B$_{3}$N$_{2}$Sb (space group I-4m2)
functional: DFT (PBEsol)
E$_{form}$: -0.04 eV atom⁻¹